First-principles data

crystal; symmetry; case; method; result
monoclinic La2O2(O2); C2/m, No. 12; electron transport; r²SCAN with spin–orbit coupling; "Seebeck coefficient (1e+18 cm⁻³ doping, 900 K) -729 μV/K; Seebeck coefficient (1e+19 cm⁻³ doping, 900 K) -531 μV/K; Seebeck coefficient (1e+20 cm⁻³ doping, 900 K) -334 μV/K; Seebeck coefficient (1e+21 cm⁻³ doping, 900 K) -152 μV/K"
monoclinic MgIn2F8; C2/m, No. 12; -; DFT-r2SCAN; "maximum phonon frequency 691 cm⁻¹; highest LO phonon frequency at Γ 691 cm⁻¹; mean vibrational frequency 284 cm⁻¹; equivalent Debye temperature for the first phonon frequency moment 545 K; largest frequency gap in the phonon band structure 65 cm⁻¹; phonon zero-point energy EZP 52.8 meV per atom"